Task: estimate the binary-encounter-Bethe (BEB) theory on Hartree-Fock orbitals with an ωB97M-V threshold result for gaseous ZrCpMe3 (name: (cyclopentadienyl)trimethylzirconium) (remark: not checked against measurements; Hartree-Fock's electronic state may differ from DFT's).
Answer: total electron-impact ionization cross section at 10 eV 0.360 Å², total electron-impact ionization cross section at 12 eV 1.74 Å², total electron-impact ionization cross section at 15 eV 4.08 Å², total electron-impact ionization cross section at 20 eV 9.52 Å², total electron-impact ionization cross section at 30 eV 17.1 Å² and total electron-impact ionization cross section at 50 eV 23.1 Å²

Q: What does binary-encounter-Bethe (BEB) theory on Hartree-Fock orbitals with an ωB97M-V threshold give for gaseous SiH(NCO) (name: hydrido(isocyanato)silicon) (remark: not checked against measurements)?
A: The total electron-impact ionization cross section at 10 eV is 0.188 Å², the total electron-impact ionization cross section at 12 eV is 0.632 Å², the total electron-impact ionization cross section at 15 eV is 1.41 Å², the total electron-impact ionization cross section at 20 eV is 2.93 Å², the total electron-impact ionization cross section at 30 eV is 5.31 Å² and the total electron-impact ionization cross section at 50 eV is 7.23 Å².

Q: What does binary-encounter-Bethe (BEB) theory on Hartree-Fock orbitals with an ωB97M-V threshold give for gaseous InMe2(OMe) (name: methoxodimethylindium) (remark: not checked against measurements)?
A: The total electron-impact ionization cross section at 10 eV is 0.140 Å², the total electron-impact ionization cross section at 12 eV is 0.672 Å², the total electron-impact ionization cross section at 15 eV is 1.80 Å², the total electron-impact ionization cross section at 20 eV is 4.92 Å², the total electron-impact ionization cross section at 30 eV is 9.33 Å² and the total electron-impact ionization cross section at 50 eV is 13.4 Å².

Task: estimate the binary-encounter-Bethe (BEB) theory on Hartree-Fock orbitals with an ωB97M-V threshold result for gaseous SnH3(iPr) (name: trihydrido(isopropyl)tin) (remark: not checked against measurements).
Answer: total electron-impact ionization cross section at 10 eV 0.0841 Å², total electron-impact ionization cross section at 12 eV 0.458 Å², total electron-impact ionization cross section at 15 eV 1.97 Å², total electron-impact ionization cross section at 20 eV 5.16 Å², total electron-impact ionization cross section at 30 eV 9.60 Å² and total electron-impact ionization cross section at 50 eV 12.8 Å²

Q: What does binary-encounter-Bethe (BEB) theory on Hartree-Fock orbitals with an ωB97M-V threshold give for gaseous GaH2(OSiMe3) (name: dihydrido(trimethylsiloxo)gallium) (remark: not checked against measurements)?
A: The total electron-impact ionization cross section at 10 eV is 0.0220 Å², the total electron-impact ionization cross section at 12 eV is 0.554 Å², the total electron-impact ionization cross section at 15 eV is 1.90 Å², the total electron-impact ionization cross section at 20 eV is 5.83 Å², the total electron-impact ionization cross section at 30 eV is 11.3 Å² and the total electron-impact ionization cross section at 50 eV is 15.9 Å².

Q: What does binary-encounter-Bethe (BEB) theory on Hartree-Fock orbitals with an ωB97M-V threshold give for gaseous SiH3(StBu) (name: (tert-butanethiolato)silane) (remark: not checked against measurements)?
A: The total electron-impact ionization cross section at 10 eV is 0.244 Å², the total electron-impact ionization cross section at 12 eV is 0.783 Å², the total electron-impact ionization cross section at 15 eV is 2.52 Å², the total electron-impact ionization cross section at 20 eV is 6.70 Å², the total electron-impact ionization cross section at 30 eV is 12.8 Å² and the total electron-impact ionization cross section at 50 eV is 17.5 Å².

Task: estimate the binary-encounter-Bethe (BEB) theory on Hartree-Fock orbitals with an ωB97M-V threshold result for gaseous GeEt4 (name: tetraethylgermane) (remark: not checked against measurements).
Answer: total electron-impact ionization cross section at 10 eV 0.346 Å², total electron-impact ionization cross section at 12 eV 1.37 Å², total electron-impact ionization cross section at 15 eV 3.58 Å², total electron-impact ionization cross section at 20 eV 9.49 Å², total electron-impact ionization cross section at 30 eV 18.1 Å² and total electron-impact ionization cross section at 50 eV 25.0 Å²

Q: What does binary-encounter-Bethe (BEB) theory on Hartree-Fock orbitals with an ωB97M-V threshold give for gaseous InO2 (name: indium dioxide) (remark: not checked against measurements)?
A: The total electron-impact ionization cross section at 10 eV is 0.0193 Å², the total electron-impact ionization cross section at 12 eV is 0.198 Å², the total electron-impact ionization cross section at 15 eV is 0.821 Å², the total electron-impact ionization cross section at 20 eV is 2.05 Å², the total electron-impact ionization cross section at 30 eV is 3.77 Å² and the total electron-impact ionization cross section at 50 eV is 5.69 Å².